## Sr3Ca3As4P2 [P-62m, #189], neutral P vacancy, 36-atom simulation cell, with respect to the elemental phases
PBEsol+D3(BJ) results
remark: doubtful: it includes the strain energy of another functional's geometry
formation energy: 2.11 eV

## CdRh4Zn2Ge [P4/mmm, #123]
HSE06 results
calculated band gap: 0.00 eV

## La2Pd2Au3 [C2/m, #12], (001) face, 6.7-Å-thick slab
LDA results
remark: doubtful
density of states within about 0.2 eV of the Fermi level: 0.804 states/eV per atom

## HfNbS2Te2 [Cm, #8]
r²SCAN+D3(BJ) results
remark: doubtful: the average over energy may be far from the value at the Fermi level itself, and can even change the other way
density of states within about 0.4 eV of the Fermi level: 0.457 states/eV per atom